Calculated properties

Task: estimate the RPBE//rev-vdW-DF2 result for C2H5 on Ru(0001) with 2.0 preadsorbed CH2CHCHCH2 per nm² (lateral cell area: 1.02 nm²) (remark: the same calculation in rev-vdW-DF2 missed its lab check on clean surfaces).
Answer: ΔE_form (ref. CH4(g) and H2(g)) 1.88 eV and change in adsorption energy relative to the clean surface (positive = weaker binding) 0.25 eV

Task: estimate the r²SCAN with HSE06 band edges result for aluminum-site cadmium (CdAl) in ordered Ga0.25Al0.75P (P-43m) (ordered alloy, chemical potentials referenced to the elemental phases) (remark: not checked against measurements).
Answer: midgap formation energy 1.73 eV and defect charge state q (E_F at midgap) -1 e

Q: What does LDA give for tin-doped ZrO2 in the polar Pca2_1 phase, Sn on 6.25% of cation sites (film orientation (111), biaxial strain +2%, alloy model: one Zr30Sn2O64 SQS, domain state: single, tensor axes: 1 = long axis, 3 = P direction from the fluorite reference) (remark: not checked against measurements)?
A: The elastic tensor component C11 is 295 GPa, the elastic tensor component C22 is 367 GPa, the elastic tensor component C33 is 359 GPa, the elastic tensor component C23 is 113 GPa, the elastic tensor component C13 is 79 GPa and the elastic tensor component C12 is 109 GPa.

Task: estimate the r²SCAN on HSE06 geometries result for a lithium–indium defect pair (LiGa–InGa) in β-gallium oxide (C2/m) (charge -1, spin 1/2, on the Ga site with 4 O at a mean 1.84 Å and the Ga site with 6 O at a mean 2.00 Å, about C1 symmetry, nucleus: O with 1 Ga at 1.98 Å, 1 Li at 2.00 Å and 1 In at 2.17 Å, with the most spin) (remark: in a test radical the isotropic part was over 25% off the all-electron value).
Answer: isotropic part of the ¹⁷O hyperfine tensor -91.1 MHz and anisotropic ¹⁷O hyperfine coupling constant b (A∥ = a + 2b) -118 MHz

Q: What does PBE0-D3(BJ)//ωB97X-D3(BJ) give for the gas-phase ion-pair formation e⁻ + Hf(OMe)4(NMe3) → Hf(OMe)4⁻ + NMe3⁺ + e⁻ (remark: not checked against measurements)?
A: The minimum energy thermochemically required for the reaction at 0 K is 8.96 eV.

Q: What does r²SCAN+rVV10 give for the reaction N-H* + N-Sn(NMe2)3* → (N)2Sn(NMe2)2* + HNMe2 (later ligand exchange; following N-H* + Sn(NMe2)4 → N-Sn(NMe2)3* + HNMe2; the grafted Sn is bonded to one NH of the surface) on β-Si3N4(0001) terminated with 6.0 NH2 and 6.0 NH groups per nm² (lateral cell size 1.50 nm²)?
A: The ZPE correction to the activation barrier is -0.11 eV.

Task: estimate the r²SCAN result for an O atom (bonded to 1 In and 3 Zn; 3.15 Å from the defect) at interstitial H (charge -1; as H on metal; nearest metals Zn at 1.6 Å, Zn at 1.8 Å, Zn at 2.2 Å, Zn at 3.3 Å and Zn at 3.3 Å) in amorphous In-Zn oxide (In:Zn = 1:5) (remark: such values missed their lab check; a learned potential made the glass; usually not the lowest form at this charge; includes a lasting rearrangement of the glass).
Answer: ¹⁷O quadrupole coupling C_Q (eQV_zz/h) -2.15 MHz and quadrupolar asymmetry parameter η_Q 0.89

Q: What does ωB97X-D3(BJ) give for an intermediate in the gas-phase exchange of ligands between ReCl5 and AlI3 to give ReCl4I and AlClI2 (S = 1, with both the original and the newly formed bonds)?
A: The scissile Re–Cl bond distance is 2.52 Å, the rhenium-chlorine bond order from Mayer analysis for the bond that the reaction breaks is 0.52, the scissile Al–I bond distance is 2.59 Å, the aluminum-iodine bond order from Mayer analysis for the bond that the reaction breaks is 0.72, the d(Re–I) for the bond formed by the reaction is 2.77 Å and the Mayer bond order for the rhenium–iodine bond established in the course of the reaction is 0.69.

Task: estimate the binary-encounter-Bethe (BEB) theory on G0W0 levels//ωB97X-D3(BJ) result for gaseous Rh(NMe2) (name: (dimethylamido)rhodium) (remark: not checked against measurements).
Answer: maximum total electron ionization cross section σ_max 18.0 Å² and electron energy at which the ionization cross section peaks 70 eV

Task: estimate the r²SCAN+rVV10 result for a perovskite (SrHfO3)_8 cell with Gd occupying 2 of the Sr positions and 1 more left vacant (most stable of the arrangements considered, mechanically free, symmetry Pm, pseudocubic a, b, c from shortest to longest) (remark: not checked against measurements; includes local shifts around the defects).
Answer: mean polar off-centring of hafnium along the a axis 0.030 Å, average b-axis polar displacement of hafnium atoms 0.000 Å, avg. Hf polar shift ∥ c 0.033 Å and ionic polarisation using formal charges 11.2 μC cm⁻²

Q: What does r²SCAN+rVV10 give for the band of the rock of CH3 bonded to N (the 3rd highest in wavenumber of 3 such; one mode per cell) at the reacting site before the step SiMe3* → SiMe2* + Me* (earlier: SiMe3(NMe2) dissociates at its bond to NMe2) on clean Al(111) (A_cell = 1.1 nm²) (remark: such values missed their lab check in r2SCAN+rVV10)?
A: The harmonic wavenumber is 1097 cm^-1 and the harmonic wavenumber with deuterium substituted for hydrogen is 838 cm^-1.

Task: estimate the r²SCAN ΔSCF on HSE06 geometries result for an N atom (bonded to 3 Si at 1.69 to 1.94 Å; 4.3 Å from the defect's centre; 1.8 Å into the amorphous Si4O5N2 from the interface) at a Si dangling bond (backed by three Si, a model of the Pb1 centre) with added O (charge -1; 0.2 Å into the Si from the interface) in a stack of Si4O5N2 film on the Si(001) substrate (remark: atoms' shifts narrowly missed their lab check; one small model of the interface).
Answer: N 1s binding energy shift relative to the average inside the defect-free amorphous Si4O5N2 -2.12 eV